Calculated properties

Ir_2 on clean Si(100)-p(2×2) with buckled dimers (lowest-energy isomer located, incl. any surface reaction) was studied in r2SCAN+rVV10 (remark: may include a change of the surface itself; an atom lies within the surface; it reacts with the surface, and a lower structure may well be missing), where its Bader charge transfer from the cluster to the support (positive when the cluster loses electrons) equals -3.08 e, its net spin magnetisation of the cluster by Hirshfeld partitioning equals 0.0 μB and its adhesion energy from a single-point free-cluster reference at the supported geometry (positive if bound) equals 12.52 eV.